Simulation summary

[r2SCAN] Rh₃Pt₈Ge in P3̄m1 (remark: the magnetic order is undecided): maximum magnetic moment on an individual atom = 0.43 μB, magnetic polarization J = 0.18 T, absolute value of the spin polarization at E_F = 11 %, energy advantage of parallel spin alignment over the best alternative arrangement = 2 meV per magnetic atom
[r2SCAN] GdSc₁₄TiO₂₄ in P1 (remark: the magnetic order is undecided): maximum magnetic moment on an individual atom = 6.82 μB, magnetic polarization J = 0.15 T, energy advantage of parallel spin alignment over the best alternative arrangement = -2 meV per magnetic atom
[r2SCAN0] Ba₁₆InZr₃O₂₄ in P1 (remark: the magnetic order is undecided): maximum magnetic moment on an individual atom = 0.84 μB, magnetic polarization J = 0.01 T
[r2SCAN] Y2ScTiGe2 in Pccm: maximum magnetic moment on an individual atom = 1.05 μB, magnetic polarization J = 0.04 T, absolute value of the spin polarization at E_F = 28 %, energy advantage of parallel spin alignment over the best alternative arrangement = -15 meV per magnetic atom
[r2SCAN] CoRhZnTe in P4̄m2: maximum magnetic moment on an individual atom = 1.69 μB, magnetic polarization J = 0.00 T, absolute value of the spin polarization at E_F = 0.00 %, energy advantage of parallel spin alignment over the best alternative arrangement = -46 meV per magnetic atom
[r2SCAN+rVV10] V₂F₉ in P2₁/c: maximum magnetic moment on an individual atom = 0.73 μB, magnetic polarization J = 0.00 T, energy advantage of parallel spin alignment over the best alternative arrangement = -4 meV per magnetic atom
[r2SCAN+U] RbNiO₂ in C2/m (remark: the magnetic order is undecided): maximum magnetic moment on an individual atom = 0.82 μB, magnetic polarization J = 0.15 T, energy advantage of parallel spin alignment over the best alternative arrangement = 0.0 meV per magnetic atom
[HSE06] Ac₂FeAlO₆ in R3̄: maximum magnetic moment on an individual atom = 4.02 μB, magnetic polarization J = 0.00 T, energy advantage of parallel spin alignment over the best alternative arrangement = -12 meV per magnetic atom
[r2SCAN] LiMn₂Pt₅ in Cmmm: maximum magnetic moment on an individual atom = 4.05 μB, magnetic polarization J = 0.00 T, absolute value of the spin polarization at E_F = 0.00 %, energy advantage of parallel spin alignment over the best alternative arrangement = -39 meV per magnetic atom
[r2SCAN] Sr₁₄Ni₇O₂₇ in P321 (remark: the magnetic order is undecided): maximum magnetic moment on an individual atom = 1.63 μB, magnetic polarization J = 0.04 T, energy advantage of parallel spin alignment over the best alternative arrangement = 0.0 meV per magnetic atom
[r2SCAN+U] VSiO₃ in R3̄: maximum magnetic moment on an individual atom = 2.13 μB, magnetic polarization J = 0.00 T, energy advantage of parallel spin alignment over the best alternative arrangement = -340 meV per magnetic atom
[r2SCAN] WMn₂B₄ in Immm: maximum magnetic moment on an individual atom = 2.16 μB, magnetic polarization J = 0.82 T, absolute value of the spin polarization at E_F = 29 %, energy advantage of parallel spin alignment over the best alternative arrangement = 19 meV per magnetic atom
[r2SCAN] Gd4Cr4SiO20 in C2/m (remark: the magnetic order is undecided): maximum magnetic moment on an individual atom = 6.89 μB, magnetic polarization J = 0.00 T, energy advantage of parallel spin alignment over the best alternative arrangement = -1 meV per magnetic atom
[r2SCAN] Ag3Nb4O12 in Im-3 (remark: the magnetic order is undecided): maximum magnetic moment on an individual atom = 0.18 μB, magnetic polarization J = 0.05 T, energy advantage of parallel spin alignment over the best alternative arrangement = 2 meV per magnetic atom
[r2SCAN] LiGdCu₈Cd₂Sn₄Se₄S₁₂ in Pm (remark: the magnetic order is undecided): maximum magnetic moment on an individual atom = 6.96 μB, magnetic polarization J = 0.12 T, energy advantage of parallel spin alignment over the best alternative arrangement = -1 meV per magnetic atom
[r2SCAN] Ni₂₃OsSi₈ in P4/mmm (remark: the magnetic order is undecided): maximum magnetic moment on an individual atom = 0.21 μB, magnetic polarization J = 0.11 T, absolute value of the spin polarization at E_F = 54 %, energy advantage of parallel spin alignment over the best alternative arrangement = 1 meV per magnetic atom
[r2SCAN] TiVCoHg in P4/nmm: maximum magnetic moment on an individual atom = 1.37 μB, magnetic polarization J = 0.30 T, absolute value of the spin polarization at E_F = 30 %, energy advantage of parallel spin alignment over the best alternative arrangement = 4 meV per magnetic atom
[r2SCAN] TlCoRhO₄ in P2₁/m (remark: the magnetic order is undecided): maximum magnetic moment on an individual atom = 0.36 μB, magnetic polarization J = 0.00 T, absolute value of the spin polarization at E_F = 0.00 %, energy advantage of parallel spin alignment over the best alternative arrangement = -2 meV per magnetic atom
[r2SCAN+rVV10] Ca₂N (calcium subnitride) in Pa3̄: maximum magnetic moment on an individual atom = 0.05 μB, magnetic polarization J = 0.00 T, energy advantage of parallel spin alignment over the best alternative arrangement = -12.1 meV per magnetic atom
[r2SCAN] Ce₄Ir₃ in I4̄3d (remark: the magnetic order is undecided): maximum magnetic moment on an individual atom = 0.71 μB, magnetic polarization J = 0.21 T, absolute value of the spin polarization at E_F = 84 %
[r2SCAN] YCoC in P4₂/mmc: maximum magnetic moment on an individual atom = 1.38 μB, magnetic polarization J = 0.00 T, absolute value of the spin polarization at E_F = 0.00 %, energy advantage of parallel spin alignment over the best alternative arrangement = -67 meV per magnetic atom
[r2SCAN] Cr₂VBO₆ in P1̄: maximum magnetic moment on an individual atom = 2.40 μB, magnetic polarization J = 0.00 T
[r2SCAN+rVV10] LiF₂ in Pnnm: maximum magnetic moment on an individual atom = 0.49 μB, magnetic polarization J = 0.41 T, energy advantage of parallel spin alignment over the best alternative arrangement = 4 meV per magnetic atom
[r2SCAN+rVV10] Ta₂RuOs in Fm3̄m (remark: the magnetic order is undecided): maximum magnetic moment on an individual atom = 0.74 μB, magnetic polarization J = 0.18 T, absolute value of the spin polarization at E_F = 42 %, energy advantage of parallel spin alignment over the best alternative arrangement = 9.2 meV per magnetic atom
[r2SCAN+U] Ni₅Mn₂O₈ in Immm: maximum magnetic moment on an individual atom = 4.17 μB, magnetic polarization J = 0.47 T, energy advantage of parallel spin alignment over the best alternative arrangement = -85 meV per magnetic atom
[r2SCAN+rVV10] Ba₃PS in P3m1 (remark: the magnetic order is undecided): maximum magnetic moment on an individual atom = 0.07 μB, magnetic polarization J = 0.05 T, absolute value of the spin polarization at E_F = 33 %
[r2SCAN] Gd2Cr3O12 in Pba2 (remark: the magnetic order is undecided): maximum magnetic moment on an individual atom = 6.85 μB, magnetic polarization J = 0.00 T, energy advantage of parallel spin alignment over the best alternative arrangement = 0.0 meV per magnetic atom
[r2SCAN] Sc₄Pb₂CN₂ in P3̄m1 (remark: the magnetic order is undecided): maximum magnetic moment on an individual atom = 0.07 μB, magnetic polarization J = 0.05 T, absolute value of the spin polarization at E_F = 25 %
[r2SCAN] Ti₄NiCd₄ in I4/mmm (remark: the magnetic order is undecided): maximum magnetic moment on an individual atom = 0.65 μB, magnetic polarization J = 0.00 T, absolute value of the spin polarization at E_F = 0.00 %, energy advantage of parallel spin alignment over the best alternative arrangement = -3 meV per magnetic atom
[r2SCAN] V₃Ni₁₀Al in C2/m: maximum magnetic moment on an individual atom = 0.46 μB, magnetic polarization J = 0.00 T, absolute value of the spin polarization at E_F = 0.00 %
[r2SCAN] Fe5Te4 in P4mm: maximum magnetic moment on an individual atom = 2.99 μB, magnetic polarization J = 0.00 T, absolute value of the spin polarization at E_F = 0.00 %, energy advantage of parallel spin alignment over the best alternative arrangement = -76 meV per magnetic atom
[r2SCAN] Fe₃Co₄Ga in P4/mmm: maximum magnetic moment on an individual atom = 3.07 μB, magnetic polarization J = 1.90 T, absolute value of the spin polarization at E_F = 80 %, energy advantage of parallel spin alignment over the best alternative arrangement = 241 meV per magnetic atom